Computed values

At the HSE06 level, BaSrLaRuO6 (space group R3, No. 146) (under uniaxial strain of +3% in the [11-20] direction, other dimensions fixed) (remark: not the ground state) shows a minimum optical phonon frequency ω_min at the Γ point (imaginary modes negative) of 88.05 1/cm.
According to PBEsol, Ti3InO (space group Cmmm) has a minimum optical phonon frequency ω_min at the Γ point (imaginary modes negative) of 66.15 1/cm, an electron-phonon coupling strength λ of 0.337 and an electronic mean free path at T = 300 K of 3.506 nm.
According to rVV10, BrF5 (bromine(V) fluoride) (space group Cmc2_1, No. 36) (pressurized to 3 GPa) has a minimum optical phonon frequency ω_min at the Γ point (imaginary modes negative) of -60.38 1/cm.
According to PET-OMat-S (machine-learned potential), Hf2MoIn (space group P4/mmm) (at 2 GPa) has a minimum optical phonon frequency ω_min at the Γ point (imaginary modes negative) of 86.69 1/cm.
At the PET-MAD-S 1.6 (machine-learned potential) level, magnesium cadmium zinc oxide (MgCd3Zn2O6) (space group P3m1, No. 156) shows a minimum optical phonon frequency ω_min at the Γ point (imaginary modes negative) of 29.23 1/cm, a directionally averaged lattice thermal conductivity κ_L at 300 K of 8.425 W/m-K, a κ_ph(300 K) perpendicular to the c axis of 10.92 W/m-K, a c-axis lattice thermal conductivity at 300 K of 3.434 W/m-K and a mean κ_lat of the monoisotopic crystal at T = 300 K of 8.802 W/m-K.
According to SevenNet-l3i5 (machine-learned potential), indium gallium aluminum phosphide (In3Ga3AlP7) (space group R3m, No. 160) has a minimum optical phonon frequency ω_min at the Γ point (imaginary modes negative) of 35.34 1/cm.
At the SOGGA11 level, NbAs (niobium monoarsenide) (space group I4_1md, No. 109) shows a minimum optical phonon frequency ω_min at the Γ point (imaginary modes negative) of 140.4 1/cm.
According to GFN1-xTB (tight binding), Pb4SSe2Te (space group P2/m, No. 10) (biaxially strained by -1.6% in the (001) plane) has a minimum optical phonon frequency ω_min at the Γ point (imaginary modes negative) of -89.17 1/cm.
According to PBEsol, nickel chromium fluoride (NiCrF6) (space group R-3, No. 148) (at the lattice parameters of NiMoF6) has a minimum optical phonon frequency ω_min at the Γ point (imaginary modes negative) of 95.97 1/cm.
At the HSE06 level, Cu4SnSiS6 (space group Cm) (-3.6% biaxial strain in the (001) plane, other dimensions held) shows a minimum optical phonon frequency ω_min at the Γ point (imaginary modes negative) of 60.60 1/cm.
At the r2SCAN level, zirconium aluminum nitride (Zr4AlN3) (space group Pm-3m, No. 221) shows a minimum optical phonon frequency ω_min at the Γ point (imaginary modes negative) of 115.2 1/cm.
At the r2SCAN level, ordered Sn0.25Si0.75 (space group Cm, No. 8) (biaxially strained by +1.5% in the (001) plane) shows a minimum optical phonon frequency ω_min at the Γ point (imaginary modes negative) of 64.59 1/cm.
At the r2SCAN level, Na2SiTeO6 (space group R3, No. 146) shows a minimum optical phonon frequency ω_min at the Γ point (imaginary modes negative) of 194.1 1/cm, a mean clamped-ion dielectric constant of 2.975, a n_avg (long-wavelength limit, mean over directions) of 1.725 and a birefringence (n_e − n_o) of -0.190.
According to HSEsol, Ca2SbN3 (space group C2/c) has a minimum optical phonon frequency ω_min at the Γ point (imaginary modes negative) of 130.4 1/cm.
At the PBEsol level, the Ti-V-Ga compound TiV2Ga4 (space group I4/mmm, No. 139) shows a minimum optical phonon frequency ω_min at the Γ point (imaginary modes negative) of 101.8 1/cm.
According to PBEsol, the V-Au compound VAu (space group P4/nmm, No. 129) (at the lattice parameters of TiAu) has a minimum optical phonon frequency ω_min at the Γ point (imaginary modes negative) of 80.60 1/cm.